First-principles data

compound, case, theory, result
homogeneous gas reaction in which Ga(CH3)2F and Al(CH3)3 swap ligands to yield Ga(CH3)3 and Al(CH3)2F, -, ωB97X-D3(BJ), "Ga–F bond distance (reacting bond, first reactant) 1.78 Å; BO_Mayer(Ga–F) of the reacting bond in reactant 1 0.93; Hirshfeld charge of Ga in the first reactant 0.59 e; d(Al–C) of the reacting bond in the second reactant 1.96 Å; Mayer's bond order for the reacting aluminum-carbon bond in the second-listed reactant 1.05; Hirshfeld atomic charge q(Al) in the second reactant 0.59 e"
gas-phase complex formed between GaF3 and (CH3)2NNH2 before protolysis releases HF and leaves Ga(CH3N(CH3)NH)F2, singlet state, ωB97X-D3(BJ), scissile Ga–F bond distance 1.77 Å; Ga-F Mayer bond order (bond broken by the reaction) 0.94; scissile H–N bond distance 1.02 Å; H-N Mayer bond order (bond broken by the reaction) 0.97; Ga–N separation for the bond created by the reaction 2.02 Å; MBO of the Ga–N bond that forms in the reaction 0.62
the product complex of the gas-phase ligand exchange GaF3 + SiCl4 → GaClF2 + SiCl3F, singlet, ωB97X-D3(BJ), scissile Ga–F bond distance 2.17 Å; Ga-F Mayer bond order (bond broken by the reaction) 0.21; scissile Si–Cl bond distance 4.83 Å; Si-Cl Mayer bond order (bond broken by the reaction) 0.00; Ga–Cl separation for the bond created by the reaction 2.10 Å; MBO of the Ga–Cl bond that forms in the reaction 1.18